Simulation summary

crystal, space group, case, theory, remark, result, experiment
Sb2Te3, -, 2D slab, EV93, -, calculated width of the largest electronic gap close to EF 0.835 eV; calculated energy separation between the highest filled and lowest empty states 0.835 eV, -
AlCuHg2Se4, I-4, "point defect Ga(Al), 1 in 4", CAM-B3LYP, -, calculated width of the largest electronic gap close to EF 3.203 eV; calculated energy separation between the highest filled and lowest empty states 3.203 eV, -
CoGeV, F-43m, -, DD-r2SCANH, -, calculated width of the largest electronic gap close to EF 1.175 eV; calculated energy separation between the highest filled and lowest empty states 1.175 eV, -
Br3LiSn, -, 2D slab, r2SCAN+D3(BJ), -, calculated width of the largest electronic gap close to EF 3.179 eV; calculated energy separation between the highest filled and lowest empty states 3.179 eV, -
Tl2ReCl6, Fm-3m, "Cd substituting for Tl, 1 in 8", DD-RSH-CAM, not the ground state; doubtful: the cell's symmetry or starting geometry may have kept it from a lower structure, calculated width of the largest electronic gap close to EF 2.062 eV; calculated energy separation between the highest filled and lowest empty states 2.062 eV, -
johachidolite (AlB3CaO7), -, "neutral point defect V(B) (site 1 of 2), 48-atom cell", HSE06, -, calculated width of the largest electronic gap close to EF 4.741 eV; calculated energy separation between the highest filled and lowest empty states 1.954 eV; net spin magnetisation per cell 3 Bohr magnetons; maximum local spin moment 0.541 Bohr magnetons, -
cubic In2O3, -, "point defect As(In) (site 1 of 2), 1 in 16", DSH, -, calculated width of the largest electronic gap close to EF 2.462 eV; calculated energy separation between the highest filled and lowest empty states 2.462 eV, "undoped In2O3 (cubic, Ia-3): band gap 2.6 eV (indirect, forbidden)"
Na2Mn3Cl8, R-3m, "Br substituting for Cl (3-fold site), 1 in 16", HSE06, -, calculated width of the largest electronic gap close to EF 4.787 eV; calculated energy separation between the highest filled and lowest empty states 4.787 eV; net spin magnetisation per cell 30 Bohr magnetons; maximum local spin moment 4.582 Bohr magnetons, -
Ba7Cl2F12, P-6, -, HSE06, -, calculated width of the largest electronic gap close to EF 7.591 eV; calculated energy separation between the highest filled and lowest empty states 7.591 eV, -
CdCu2GeS2Te2, C2, "point defect Zn(Cd), 1 in 4", HSE06, -, calculated width of the largest electronic gap close to EF 1.126 eV; calculated energy separation between the highest filled and lowest empty states 1.126 eV, -
AgCoH6K2, P-3m1, -, r²SCAN, -, calculated width of the largest electronic gap close to EF 2.124 eV; calculated energy separation between the highest filled and lowest empty states 2.124 eV, -
BGa4NP4, R3m, "point defect Mg(Ga) (site 4 of 4), 1 in 12", PBEsol, -, calculated width of the largest electronic gap close to EF 0.736 eV; calculated energy separation between the highest filled and lowest empty states 0.000 eV, -